First-principles data

SrMgAuAg(11-20) (R3m, rhombohedral), 7.0 Å slab / HSE06 / computed band gap: 0.00 eV